formula	space group	system	functional	remark	result
GaInO4Zn	P2/m	Cr-on-Ga substitution, with its cations ordered, net spin 1 μB at charge +2 and 2 μB at charge +1	r2SCAN	such energies were too low in their lab check	vertical photoluminescence energy for electron capture at charge +2 0.87 eV; optical ionization energy (vertical) for hole detrapping from charge +2 0.93 eV
OH-terminated α-cristobalite SiO2(101) bearing 4.9 single Si–OH groups per square nanometer	-	Cl atom (in ClMoO2; bonded to Mo) of the adsorbed product of the step O-SiMe3* + MoO2Cl2 → O-MoO2Cl* + SiMe3Cl (earlier: SiMe3(NMe2) binds at O-H and loses NMe2 as HNMe2), coverage 0.61 per nm²	HSE06 ΔSCF on r²SCAN+rVV10 geometries	its lab check passed, but had no case like this; the product may have lower forms	Cl 2p3/2 XPS binding energy referred to the vacuum level of the surface before adsorption and calibrated to a single measured peak 205.56 eV
monoclinic HfO2	-	Zr–vacancy defect pair (Zr(Hf)–v(O)), on the O site with 3 Hf neighbours at a mean 2.08 Å, net spin 0 μB at charge +2 and 1 μB at charge +1	DD-r²SCAN	-	(2+/+) level relative to the valence band maximum 3.99 eV; (2+/+) level's depth below the conduction band minimum 2.59 eV
clean Si(001)-2×1	-	band of the Si-N stretch of NH2 bonded to Si (mixed with the motion of the slab's own bonds; one mode per cell) at the reacting site after the step NH3(g) → NH2* + H* (at the two atoms of one dimer (bare Si and bare Si)), 2.4 nm² cell	rev-vdW-DF2	the product may have lower forms	average length of the stretching bonds 1.735 Å
third transition state in the aqueous cleavage of the Si-Si bond of Si(OH)3-SiH3 (a cluster model of silicon) by OH⁻	-	3 further explicit waters, etchant at 1 mol/L, associative path; at this point: H transfer	ωB97M-V/SMD//B3LYP-D4	-	intrinsic atomic orbital partial charge on the central silicon atom 1.91 e; net atomic charge of the leaving Si from IAO population analysis -0.05 e
cubic O3Y2	-	missing Y atom, in its lowest form at each charge	r2SCAN	the supercell may bias an open shell's anisotropy; not checked against measurements	lowest (most negative or least positive) strain derivative of the formation energy among defect orientations, (001) biaxial tension, q = 0 -85 meV/%; biaxial strain coefficient of the defect formation energy ((001) plane, tensile positive), highest value over all orientations, charge state 0 16 meV/%; rate of change of the formation energy with uniaxial-stress tensile strain along [110], q = 0, lowest value over orientations -74 meV/%; highest slope of formation energy vs. tensile strain among defect orientations, uniaxial stress along [110], charge 0 87 meV/%
pristine (110) facet of Mo	-	ordered monolayer of the phosphonic acid C2H7O3P (R-PO(OH)2 → RPO3H* + ½ H2, R = ethyl), 3.58 molecules per nm², 1 per cell	optB88-vdW on rev-vdW-DF2 geometries	this kind of calculation missed its lab check; such changes were mostly too negative; noisy by about 0.05 eV	work function shift relative to the uncoated surface -2.10 eV
reaction Ru(EtCp)(dmpd)* + H* → Ru(EtCp)* + Hdmpd* on Ru(0001) precovered with 10.1 H per nm²	-	1.59 nm² cell, Hdmpd: 2,4-dimethyl-1,3-pentadiene, dmpd: 2,4-dimethylpentadienyl	r²SCAN+rVV10//rev-vdW-DF2	the same calculation in rev-vdW-DF2 missed its lab check on clean surfaces' barriers; the barrier may be too high, as the path starts above the reactants' lowest state; the search may have missed a lower arrangement of the layer; the path may rise further; only an estimate, as no saddle converged	activation energy E_a (reference: reactants adsorbed separately) 1.40 eV
Al-terminated (001) surface of θ-CuAl2 with one first-layer Al atom replaced by Rh	-	Rh relaxes off the site	RPBE on rescaled rev-vdW-DF2 geometries	the same calculation in rev-vdW-DF2 missed its lab check on pure metals	ΔE_sub (Rh from Rh(s), Al to Al(s)) -0.88 eV; ΔE_seg (this site minus the equivalent site at 4.7 Å depth) 0.00 eV
pristine α-Al2O3(0001)	-	etch step *Al + *OH + HBr(g) → *Al-Br + H2O(g) (HBr turning OH into H2O; once the site has reacted with 1 HBr), 1.37 nm² cell	transition-state theory on RPBE//r²SCAN+rVV10	not checked against measurements; the barrier may be largely the molecule's release from another site; the products lie above the transition state	common logarithm of the rate in s⁻¹ per empty site for crossing the barrier from the gas at 1 Torr and 600 °C 1.6; log10 k (k in s⁻¹, reaction from the adsorbed state, 25 °C) 3.3; log10 k (k in s⁻¹, reaction from the adsorbed state, 250 °C) 7.3; log10 k (k in s⁻¹, reaction from the adsorbed state, 600 °C) 9.4